{"formula": "silver interstitial near the heterointerface of an amorphous HfO₂ film on amorphous InGaZn₄O₇", "case": "depth 3.7 Å in amorphous InGaZn₄O₇ measured from interface 2, bonds to 4 O in the +5 charge state and to 3 O and 3 Zn in the +1 state", "xc": "HSE", "remark": "one site in one model; the defect moves or rebonds away from this site; its depth differs with its charge; this method missed its lab check", "isotropic 107Ag hyperfine parameter at the most spin-polarized atom in charge state +2 [MHz]": 17.5}